Calculated properties

## gas-phase reaction Al(CH3)BrCl → Al(CH3)Cl + Br
a collision-limit estimate on ωB97M-V//PBE0-D3(BJ) with Lindemann falloff results
remark: not checked against measurements
decadic logarithm of the maximum rate coefficient in s⁻¹ at 300 °C in 100 Pa of N₂: -22.3

## gas-phase reaction Al(C2H5)F2 → Al(CH2)F2 + CH3
a collision-limit estimate on r2SCAN-D4//PBE0-D3(BJ) with Lindemann falloff results
remark: not checked against measurements
decadic logarithm of the maximum rate coefficient in s⁻¹ at 300 °C in 100 Pa of N₂: -10.2

## gas-phase reaction NbF5 → NbF4 + F
a collision-limit estimate on ωB97M(2)//PBE0-D3(BJ) with Lindemann falloff results
remark: not checked against measurements
decadic logarithm of the maximum rate coefficient in s⁻¹ at 300 °C in 100 Pa of N₂: -29.1

## gas-phase reaction Al(CH3O)Cl2 → AlCl2 + CH3O
a collision-limit estimate on r2SCAN-D4//PBE0-D3(BJ) with Lindemann falloff results
remark: not checked against measurements
decadic logarithm of the maximum rate coefficient in s⁻¹ at 300 °C in 100 Pa of N₂: -21.6

## gas-phase reaction CH3C(O)CHCO → CH3C(CH)O + CO
a collision-limit estimate on PBE0-D3(BJ) with Lindemann falloff results
remark: not checked against measurements; a ground state's spin is unsure; the products need a change of spin
decadic logarithm of the maximum rate coefficient in s⁻¹ at 300 °C in 100 Pa of N₂: -12.6

## the gas-phase reaction WBr4 → WBr3 + Br
a collision-limit estimate on ωB97M-V//PBE0-D3(BJ) with Lindemann falloff results
remark: not checked against measurements
decadic logarithm of the maximum rate coefficient in s⁻¹ at 300 °C in 100 Pa of N₂: -10.9

## gas-phase reaction BH2N(C(CH3)(NCH3))(CH3) → CH3NC(CH3)NCH2 + BH3
transition-state theory on PBE0-D3(BJ) with Lindemann falloff results
remark: the same calculation in ωB97M-V missed its lab check on main-group rates; the saddle lies below the separated products
decadic logarithm of the maximum rate coefficient in s⁻¹ at 300 °C in 100 Pa of N₂: -8.8

## gas-phase reaction TiBr4 → TiBr3 + Br
a collision-limit estimate on ωB97M-V//PBE0-D3(BJ) with Lindemann falloff results
remark: not checked against measurements; unsure, as CCSD(T) disagrees
decadic logarithm of the maximum rate coefficient in s⁻¹ at 300 °C in 100 Pa of N₂: -9.1

## gas-phase reaction Si3H8 → SiH3SiHSiH3 + H
a collision-limit estimate on ωB97M-V//PBE0-D3(BJ) with Lindemann falloff results
remark: not checked against measurements
decadic logarithm of the maximum rate coefficient in s⁻¹ at 300 °C in 100 Pa of N₂: -16.0

## gas-phase reaction SiCl3N(CH3)2 → SiCl3NCH3 + CH3
a collision-limit estimate on r2SCAN-D4//PBE0-D3(BJ) with Lindemann falloff results
remark: not checked against measurements
decadic logarithm of the maximum rate coefficient in s⁻¹ at 300 °C in 100 Pa of N₂: -10.0

## gas-phase reaction Mo(CH2CHCH2)Cp(CO)2 → Mo(CH2CHCH2)Cp(CO) + CO
a collision-limit estimate on ωB97M(2)//PBE0-D3(BJ) with Lindemann falloff results
remark: not checked against measurements; a ground state's spin is unsure
decadic logarithm of the maximum rate coefficient in s⁻¹ at 300 °C in 100 Pa of N₂: -0.2

## the gas-phase reaction CH2C(OH)CHCO → CH2C(O)CHCO + H
a collision-limit estimate on r2SCAN-D4//PBE0-D3(BJ) with Lindemann falloff results
remark: not checked against measurements
decadic logarithm of the maximum rate coefficient in s⁻¹ at 300 °C in 100 Pa of N₂: -11.9